PBEsol+DMFT gives La2CoSn (R3m) (-0.8% biaxial strain in the (11-20) plane) a calculated VBM–CBM gap of 0.0 eV. HSE06 gives Ga2HgSe2 (R-3m, No. 166) (remark: doubtful: it relaxed to a cell whose proportions differ from the given one's by over 8%) a calculated VBM–CBM gap of 2.2 eV.